Sr8Be2GeSi5B4O28 (space group P-4, no. 81) by HSE06, on the structure from r2SCAN -> HSE06 electronic dielectric constant 2.85
GdAuO3 (gadolinium gold oxide) (space group Pnma, no. 62) by HSE06, on the structure from r2SCAN -> HSE06 electronic dielectric constant 5.14
Sn4O3S (space group R3, no. 146) by HSE06, on the structure from r2SCAN+rVV10 -> HSE06 electronic dielectric constant 7.84
GeTe (space group P63mc) by HSE06, on the structure from r2SCAN+rVV10 -> HSE06 electronic dielectric constant 7.62 [experiment: GeTe (R3m): electronic permittivity 36 (295 K)]
LiGaAl3P3S2 (space group Cmc21) by HSE06, on the structure from r2SCANh -> HSE06 electronic dielectric constant 5.93
Sn4Si2Se3S5 (space group P1, no. 1) by HSE06, on the structure from r2SCAN+rVV10 -> HSE06 electronic dielectric constant 7.80
GdAlNb2O6 (gadolinium aluminum niobium oxide) (space group C2, no. 5) by HSE06, on the structure from r2SCAN -> HSE06 electronic dielectric constant 6.40
siliceous ferrierite (SiO2) (space group Immm) by HSE06, on the structure from r2SCAN -> HSE06 electronic dielectric constant 1.86 [experiment: SiO2 (amorphous): electronic permittivity 2.13]